Nb₃O₁₄SbSr₄ (Cm, #8) | DFT (r2SCAN) (remark: doubtful: the cell and its end members may not have kept one structure) | mixing energy relative to Sr₂Nb₂O₇ and Sr₂Sb₂O₇ in the Cmc21 structure -5.066 meV/atom